Simulation summary

Calculations on S on O's site next to interstitial F in monoclinic HfO2 [P21/c] (charge 0, spin 1/2, on the O site with 3 Hf at a mean 2.08 Å, about C1 symmetry, nucleus: O with 4 Hf at 2.16 to 2.31 Å, 2.94 Å from the atom with the most spin) with DD-PBE0 on HSE06 geometries (remark: this charge is never the stable one) yield an isotropic hyperfine interaction with the oxygen-17 nucleus of -9.85 MHz, an anisotropic part b of the ¹⁷O hyperfine interaction (A∥ = a_iso + 2b) of -3.07 MHz and an atomic spin population (Voronoi partitioning) of 0.021 electrons.

With PBEsol on HSE06 geometries, we obtain for a substitutional Ir impurity at the Al site (Ir_Al) in α-Al₂O₃ [R3̄c] (charge -2, spin 1, about C3 symmetry, nucleus: O with 3 Al at 1.77 to 1.89 Å and 1 Ir at 2.13 Å, 2.13 Å from the atom with the most spin, mean of 3 alike) (remark: this charge is never the stable one) an isotropic hyperfine interaction with the oxygen-17 nucleus of -21.8 MHz, an anisotropic part b of the ¹⁷O hyperfine interaction (A∥ = a_iso + 2b) of -5.34 MHz, an e²qQ/h for ¹⁷O of 1.93 MHz and an atomic spin population (Voronoi partitioning) of 0.072 electrons.

Calculations on F on O's site next to Ti on Hf's site in HfZrO4 [Pc] (polar orthorhombic phase, Hf and Zr in alternate (001) planes, charge 0, spin 1/2, on the O site with 2 Hf and 1 Zr at a mean 2.11 Å, about C1 symmetry, nucleus: O with 1 Ti at 2.10 Å, 2 Zr at 2.12 to 2.25 Å and 1 Hf at 2.21 Å, 2.1 Å from the atom with the most spin) with HSE06 yield an isotropic hyperfine interaction with the oxygen-17 nucleus of 2.71 MHz, an anisotropic part b of the ¹⁷O hyperfine interaction (A∥ = a_iso + 2b) of -2.19 MHz, an e²qQ/h for ¹⁷O of -0.85 MHz, an asymmetry of the EFG tensor of 0.42, an atomic spin population (Voronoi partitioning) of 0.017 electrons and a site-projected net spin of p character (PAW sphere) of 0.002 electrons.

Calculations on a substitutional Te impurity at the O site (Te_O) in m-ZrO₂ (charge -1, spin 1/2, on the O site with 3 Zr at a mean 2.09 Å, about C1 symmetry, nucleus: O with 4 Zr at 2.14 to 2.28 Å, 2.25 Å from the atom with the most spin) with DD-PBE0 on HSE06 geometries yield an isotropic hyperfine interaction with the oxygen-17 nucleus of 2.01 MHz, an anisotropic part b of the ¹⁷O hyperfine interaction (A∥ = a_iso + 2b) of -2.27 MHz, an e²qQ/h for ¹⁷O of -0.86 MHz and an atomic spin population (Voronoi partitioning) of 0.027 electrons.